Simulation summary

r²SCAN gives orthorhombic Na2 O8 P1 W1 Yb1 (space group Ibca) a formation energy of -2.66 eV/atom.
r²SCAN gives rhombohedral Ba4 O12 Ru2 W1 (space group R3m) a formation energy of -2.39 eV/atom.
r²SCAN gives AcHg2Al2 (space group P4/nmm) a formation energy of -0.44 eV/atom.
r²SCAN gives orthorhombic Pt1 Ru5 (space group Amm2) a formation energy of 0.01 eV/atom.
r²SCAN+rVV10 predicts that triclinic C₂₁H₁₄N₂OS (space group P1̄) has a formation energy of 0.00 eV/atom.
r²SCAN+rVV10 predicts that triclinic As1 Br1 F10 (space group P1̄) has a formation energy of -1.65 eV/atom.
r²SCAN gives orthorhombic Ir1 Pd1 (space group Pmmn) a formation energy of 0.08 eV/atom.
r²SCAN predicts that hexagonal Al1 Mg3 Pd2 Y3 (space group P6̄2m) has a formation energy of -0.52 eV/atom.
r²SCAN predicts that monoclinic Bi3 Ca1 O13 P3 (space group P2₁/m) has a formation energy of -2.17 eV/atom.
r²SCAN+rVV10 predicts that γ-In2Se3 (space group P61) has a formation energy of -0.67 eV/atom. Measurements on In2Se3 (phase not stated) find a formation enthalpy of -0.711 eV/atom (298 K).
r²SCAN gives hexagonal Co1 Ga5 Zr3 (space group P6̄2m) a formation energy of -0.62 eV/atom.
r²SCAN gives NaHgRhF6 (space group P-31c) a formation energy of -2.02 eV/atom.
r²SCAN+rVV10 predicts that orthorhombic I3 K2 Na1 (space group Immm) has a formation energy of -1.60 eV/atom.
r²SCAN predicts that A15 W₃Si has a formation energy of -0.05 eV/atom.
r²SCAN predicts that cubic Sc1 W4 Y1 (space group F4̄3m) has a formation energy of 0.16 eV/atom.
r²SCAN predicts that tetragonal Ag2 Li2 S4 Ti1 (space group I4̄2m) has a formation energy of -1.07 eV/atom.
r²SCAN gives quadruple perovskite NdCu₃Ru₄O₁₂ a formation energy of -1.36 eV/atom.
r²SCAN predicts that monoclinic Al3 Cu1 Y3 (space group C2/m) has a formation energy of -0.45 eV/atom.
r²SCAN+rVV10 predicts that C16H14N2O4Zn (space group P-1) has a formation energy of -0.26 eV/atom.
r²SCAN+rVV10 predicts that SrPt2Bi2 (space group P21/m) has a formation energy of -0.62 eV/atom.
r²SCAN predicts that triclinic Fr2 Np3 O14 Te2 (space group P1̄) has a formation energy of -2.40 eV/atom.
r²SCAN predicts that monoclinic Ag3 Pd7 (space group C2/m) has a formation energy of -0.03 eV/atom.
r²SCAN predicts that monoclinic Co1 Hf1 S3 Tl1 (space group P2₁/m) has a formation energy of -1.12 eV/atom.
r²SCAN+rVV10 gives rhombohedral ordered NbSe₀.₅S₁.₅ (space group R3̄m) a formation energy of -1.12 eV/atom.